Relaxed structures from a DFT study of a free-standing (111) film of 4 cation layers cut from polar orthorhombic (Pca21) ZrO2; polar axis c, with 1 × (F⁻ added on the positive face and O replaced by F on the negative face) per 46 Å² cell

They can include metastable forms, forms that only their symmetry keeps from distorting, and reference structures, such as a clean host or a free molecule. Many lattices were held, and may come from another functional. Learned potentials proposed many of the starting structures, and made any amorphous part.

A film (2 F, 31 O and 16 Zr atoms), relaxed in r2SCAN+rVV10:
49
Lattice="7.1749 0 0 3.5716 6.3778 0 0 0 26.2" pbc="T T F"
F 6.187 4.564 6.988
O 0.858 0.177 7.67
O 8.791 5.797 7.682
O 3.636 2.543 7.846
Zr 3.499 4.932 8.379
O 6.933 2.509 8.544
Zr 5.214 1.335 8.584
Zr 1.816 1.667 8.572
Zr 7.208 4.641 8.652
O 3.367 0.276 9.252
O 9.065 3.742 9.339
O 5.114 4.563 9.551
O 9.967 6.371 9.853
O 4.665 2.027 10.539
O 1.576 1.424 10.605
O 7.243 4.625 10.929
Zr 3.477 0.429 11.389
Zr 8.849 3.368 11.522
Zr 5.358 3.72 11.457
Zr 7.146 0.22 11.695
O 3.368 4.471 11.702
O 6.958 2.294 12.184
O 5.439 5.811 12.357
O 5.143 0.137 12.514
O 2.876 2.006 12.708
O 8.331 4.003 13.503
O 5.172 3.501 13.605
O 7.181 0.245 13.971
Zr 7.031 2.477 14.285
Zr 8.895 5.7 14.525
Zr 3.511 2.314 14.603
Zr 5.218 5.398 14.557
O 3.377 0.156 14.671
O 3.319 4.333 15.17
O 5.401 1.597 15.356
O 1.483 1.925 15.392
O 6.745 4.109 15.588
O 4.924 5.773 16.643
O 8.919 5.727 16.683
O 3.455 2.4 16.829
Zr 1.666 1.368 17.387
Zr 3.365 4.4 17.408
Zr 5.125 1.311 17.458
Zr 6.943 4.622 17.513
O 8.577 3.465 17.922
O 6.988 1.247 18.048
O 5.354 3.489 18.009
O 3.37 0.254 18.207
F 3.303 5.083 19.212
